{"compound": "arsenic", "space_group": "P3̄m1", "system": "neutral single vacancy (V_{As}), 36 atoms/cell", "method": "OFR2", "calculated energy of the lowest unoccupied state relative to the highest occupied state [eV]": 0.000}
{"compound": "BaIn2O4", "space_group": "I41/amd", "system": "P substituting for O, 1 in 16", "method": "HSE06 hybrid DFT", "calculated energy of the lowest unoccupied state relative to the highest occupied state [eV]": 0.973, "total spin moment ms of the cell [μ_B]": 1, "largest local spin magnetic moment μ_spin [μ_B]": 0.323}
{"compound": "CaH₂ZnSiO₅", "space_group": "Cc", "system": "substitutional N on the O site (N_{O}) (site 5 of 5), substitution level 1/20", "method": "PBE0", "calculated energy of the lowest unoccupied state relative to the highest occupied state [eV]": 3.446, "total spin moment ms of the cell [μ_B]": 1, "largest local spin magnetic moment μ_spin [μ_B]": 0.597}
{"compound": "BeHg₆Te₇", "space_group": "R3", "system": "neutral native Be interstitial (Beᵢ), 28 atoms/cell", "method": "DFT (PBEsol)", "calculated energy of the lowest unoccupied state relative to the highest occupied state [eV]": 0.036}
{"compound": "MnFeSi", "space_group": "P3m1", "system": "neutral Fe vacancy (V_{Fe}) (next to 2 Mn and 6 Si), 36 atoms/cell", "method": "r2SCAN+rVV10", "remark": "not the ground state; doubtful: the moment doesn't fit the electron count, so bands are partly filled on this k-mesh", "calculated energy of the lowest unoccupied state relative to the highest occupied state [eV]": 0.000}
{"compound": "Ba3Ti2S7", "space_group": "I4/mmm", "system": "P substituting for S (site 3 of 3), 1 in 14", "method": "HSE06 hybrid DFT", "calculated energy of the lowest unoccupied state relative to the highest occupied state [eV]": 0.000}
{"compound": "GeSi₃", "space_group": "P3m1", "system": "neutral Si vacancy (V_{Si}) (site 4 of 6), 32 atoms/cell", "method": "OFR2", "calculated energy of the lowest unoccupied state relative to the highest occupied state [eV]": 0.000}
{"compound": "In4Ga4As3Sb5", "space_group": "P1", "method": "HSE06 hybrid DFT", "calculated energy of the lowest unoccupied state relative to the highest occupied state [eV]": 0.190}
{"compound": "Ta₂Nb₆AsP₇", "space_group": "Pm", "system": "neutral Nb vacancy (V_{Nb}) (site 6 of 6), 32 atoms/cell", "method": "optB88-vdW", "calculated energy of the lowest unoccupied state relative to the highest occupied state [eV]": 0.000}
{"compound": "Al₇As₂Sb₅", "space_group": "R3m", "system": "substitutional Ge on the Al site (Ge_{Al}) (site 3 of 7), substitution level 1/21", "method": "DFT (PBEsol)", "remark": "doubtful: it relaxed to a cell whose proportions differ from the given one's by over 8%", "calculated energy of the lowest unoccupied state relative to the highest occupied state [eV]": 0.000}
{"compound": "KTeOF₃", "space_group": "P2₁", "system": "substitutional In on the Te site (In_{Te}), 12.5% In-doped", "method": "HSE06 hybrid DFT", "calculated energy of the lowest unoccupied state relative to the highest occupied state [eV]": 3.476, "total spin moment ms of the cell [μ_B]": 1, "largest local spin magnetic moment μ_spin [μ_B]": 0.882}
{"compound": "Sn₃Si₃N₈", "space_group": "C2", "system": "neutral N vacancy (V_{N}) (site 3 of 4), 28 atoms/cell", "method": "r2SCAN0", "calculated energy of the lowest unoccupied state relative to the highest occupied state [eV]": 1.982, "total spin moment ms of the cell [μ_B]": 0.993, "largest local spin magnetic moment μ_spin [μ_B]": 0.181}